AlHgZnKS4 (C2)
functional: DFT-HSE06
remark: doubtful: it includes the strain energy of another functional's geometry
mixing enthalpy with respect to I222 KHg2AlS4 and I222 KZn2AlS4: 10.32 meV per atom